Calculated properties

[r²SCAN] PbHgSSe [P3m1] (remark: without LO-TO splitting): top zone-centre optical mode = 193 cm^-1